hcp Pd in P63/mmc, (0001) surface, 4.6 Å film | PBEsol | ⟨d_NN⟩ 2.725 angstrom | slab thickness between the outermost nuclei 2.270 angstrom | shortest interatomic distance 2.725 angstrom
SnPbSeTe in P4/nmm, (100) facet, 6.6 Å film | r²SCAN | ⟨d_NN⟩ 2.808 angstrom | slab thickness between the outermost nuclei 4.383 angstrom | shortest interatomic distance 2.534 angstrom
gamma-CuBr in F-43m, (110) surface, 8.1 Å film | r²SCAN | ⟨d_NN⟩ 2.380 angstrom | slab thickness between the outermost nuclei 6.479 angstrom | shortest interatomic distance 2.366 angstrom
TiGa3 in Pm-3m, (111) surface, 9.1 Å film | r²SCAN | ⟨d_NN⟩ 2.704 angstrom | slab thickness between the outermost nuclei 7.304 angstrom | shortest interatomic distance 2.648 angstrom
LiMg₂ in P6₃/mmc, (0001) facet, 22.7 Å film | PBE | ⟨d_NN⟩ 3.082 angstrom | slab thickness between the outermost nuclei 20.26 angstrom | shortest interatomic distance 3.063 angstrom
Ta₂NbAl₉ in C2/m, (100) facet, 12.7 Å film | LDA | ⟨d_NN⟩ 2.675 angstrom | slab thickness between the outermost nuclei 11.64 angstrom | shortest interatomic distance 2.610 angstrom
indium (In) in Im3̄m, (111) facet, 4.3 Å film | PBEsol | ⟨d_NN⟩ 3.227 angstrom | slab thickness between the outermost nuclei 3.419 angstrom | shortest interatomic distance 3.158 angstrom
CsKBr₂ in R3̄m, (112̄0) facet, 9.9 Å film | PBE | ⟨d_NN⟩ 3.330 angstrom | slab thickness between the outermost nuclei 7.609 angstrom | shortest interatomic distance 3.209 angstrom